Calculated properties

r2SCAN+rVV10 gives CaLuAuTe₃ (No. 11) an energy above hull of 34 meV/atom, a cohesive energy of 4.29 eV/atom, a density of 7.74 g/cm³ and a formation energy with spin-orbit coupling of -1.257 eV/atom.

r2SCAN meta-GGA predicts that PbLuCuS₃ (No. 63) has a nearest neighbours (Cu–S) of 2.31 Å, a nearest neighbours (Lu–S) of 2.69 Å and a nearest neighbours (Pb–S) of 3.01 Å.

r2SCAN+U+rVV10 predicts that Na2MnI2Br2 (Cmmm) has a calculated least direct gap of 3.19 eV and a calculated band gap with spin-orbit coupling of 3.12 eV.

r2SCAN meta-GGA predicts that K₂NbSi₆O₁₅ (No. 2) has a magnetisation of 0.035 T.